Calculated properties

Task: estimate the r²SCAN result for a C substitutional on Y in rhombohedral YOF.
Answer: nearest-neighbour distance d$_{NN}$ of C (neighbour: O), charge -4 1.34 Å, displacement of C from the lattice site in charge state -4 1.99 Å, nearest-neighbour distance d$_{NN}$ of C (neighbour: O), charge -5 1.61 Å and displacement of C from the lattice site in charge state -5 2.28 Å

Q: What does DD-RSH-CAM give for a C interstitial in m-ZrO$_2$?
A: The nearest-neighbour distance d$_{NN}$ of C (neighbour: O), charge -2 is 1.36 Å.